{"formula": "MnPtSe2S2", "sg": "#11", "case": "superlattice with 2/2 periodicity", "xc": "PBEsol+DMFT", "largest screened d-shell local moment in the paramagnetic phase [Bohr magnetons]": 3.343, "largest equal-time local magnetic moment of any d shell [Bohr magnetons]": 3.557}
{"formula": "PdNiGe", "sg": "P4/nmm", "xc": "PBEsol+DMFT", "largest screened d-shell local moment in the paramagnetic phase [Bohr magnetons]": 0.025, "largest equal-time local magnetic moment of any d shell [Bohr magnetons]": 0.970, "quasiparticle mass enhancement factor m*/mb": 1.135}
{"formula": "LaYCo2Bi4", "sg": "#129", "case": "superlattice with 2/2 periodicity", "xc": "PBEsol+DMFT", "largest screened d-shell local moment in the paramagnetic phase [Bohr magnetons]": 0.763, "largest equal-time local magnetic moment of any d shell [Bohr magnetons]": 1.540, "quasiparticle mass enhancement factor m*/mb": 2.405}
{"formula": "LiBaCaCuO4", "sg": "#47", "case": "superlattice with 1/1 periodicity", "xc": "PBEsol+DMFT", "largest screened d-shell local moment in the paramagnetic phase [Bohr magnetons]": 0.000, "largest equal-time local magnetic moment of any d shell [Bohr magnetons]": 0.802}
{"formula": "Ni3Cu", "sg": "#12", "xc": "PBEsol+DMFT", "largest screened d-shell local moment in the paramagnetic phase [Bohr magnetons]": 0.315, "largest equal-time local magnetic moment of any d shell [Bohr magnetons]": 1.023, "quasiparticle mass enhancement factor m*/mb": 2.200}
{"formula": "TiPtIn", "sg": "#194", "xc": "PBEsol+DMFT", "largest screened d-shell local moment in the paramagnetic phase [Bohr magnetons]": 0.314, "largest equal-time local magnetic moment of any d shell [Bohr magnetons]": 1.662, "quasiparticle mass enhancement factor m*/mb": 1.259}
{"formula": "Ni3Cd", "sg": "P63/mmc", "xc": "PBEsol+DMFT", "largest screened d-shell local moment in the paramagnetic phase [Bohr magnetons]": 0.276, "largest equal-time local magnetic moment of any d shell [Bohr magnetons]": 0.991, "quasiparticle mass enhancement factor m*/mb": 2.247}
{"formula": "Co8N", "sg": "Fm-3m", "xc": "PBEsol+DMFT", "largest screened d-shell local moment in the paramagnetic phase [Bohr magnetons]": 1.180, "largest equal-time local magnetic moment of any d shell [Bohr magnetons]": 1.742, "quasiparticle mass enhancement factor m*/mb": 2.390}
{"formula": "CrNi4", "sg": "#87", "xc": "PBEsol+DMFT", "largest screened d-shell local moment in the paramagnetic phase [Bohr magnetons]": 0.895, "largest equal-time local magnetic moment of any d shell [Bohr magnetons]": 2.315, "quasiparticle mass enhancement factor m*/mb": 1.776}
{"formula": "Mn2SSe2", "case": "nanosheet, parallel bilayer, Se-on-S stacking", "xc": "PBEsol+DMFT", "largest screened d-shell local moment in the paramagnetic phase [Bohr magnetons]": 3.826, "largest equal-time local magnetic moment of any d shell [Bohr magnetons]": 3.965}
{"formula": "CsNiS2", "sg": "#166", "xc": "PBEsol+DMFT", "largest screened d-shell local moment in the paramagnetic phase [Bohr magnetons]": 0.544, "largest equal-time local magnetic moment of any d shell [Bohr magnetons]": 1.205, "quasiparticle mass enhancement factor m*/mb": 1.678}
{"formula": "TiFe2Al", "sg": "#225", "xc": "PBEsol+DMFT", "largest screened d-shell local moment in the paramagnetic phase [Bohr magnetons]": 0.404, "largest equal-time local magnetic moment of any d shell [Bohr magnetons]": 1.717, "quasiparticle mass enhancement factor m*/mb": 1.497}
{"formula": "NbNi2", "sg": "Immm", "xc": "PBEsol+DMFT", "largest screened d-shell local moment in the paramagnetic phase [Bohr magnetons]": 0.074, "largest equal-time local magnetic moment of any d shell [Bohr magnetons]": 1.750, "quasiparticle mass enhancement factor m*/mb": 1.311}
{"formula": "Pd4NiCu3", "sg": "#123", "xc": "PBEsol+DMFT", "largest screened d-shell local moment in the paramagnetic phase [Bohr magnetons]": 0.903, "largest equal-time local magnetic moment of any d shell [Bohr magnetons]": 1.057}
{"formula": "MnFeCoGa", "sg": "I-4m2", "case": "3 + 3 superlattice", "xc": "PBEsol+DMFT", "largest screened d-shell local moment in the paramagnetic phase [Bohr magnetons]": 3.271, "largest equal-time local magnetic moment of any d shell [Bohr magnetons]": 3.498}
{"formula": "TaTi", "sg": "#164", "case": "superlattice with 2/2 periodicity", "xc": "PBEsol+DMFT", "largest screened d-shell local moment in the paramagnetic phase [Bohr magnetons]": 0.190, "largest equal-time local magnetic moment of any d shell [Bohr magnetons]": 1.660, "quasiparticle mass enhancement factor m*/mb": 1.120}